Compound  Case  Method  Remark  (0/-1) charge transition level above the a-ZrO2 VBM [eV]
interstitial H atom in the vicinity of the a-ZrO2/a-Al2O3 interface  4.7 Å into the amorphous Al2O3 from interface 2, bonded to 1 O at charge +1, bonded to 2 Al at charge -1  HISS  one site in one model; a metastable level in HSE06; the same calculation in HSE06 missed its lab check  2.76